Crystal & Space group & Method & Remark & Formation energy from the elements [eV per atom] \\
\hline
ScCoC2 & Amm2 & HSE06 & doubtful: it includes the strain energy of another functional's geometry & -0.27 \\
trigonal NbMo$_{3}$Se$_{7}$Te & P3m1, no. 156 & LDA & doubtful: it includes the strain energy of another functional's geometry & -0.70 \\
trigonal ordered LaAgZn$_{0.5}$Cd$_{0.5}$ & P$\bar{3}$m1, no. 164 & PBEsol & - & -0.32 \\
monoclinic RbTaI$_{6}$ & C2/m, no. 12 & PET-OMat-S+D3(BJ) (machine-learned potential) & - & -1.01 \\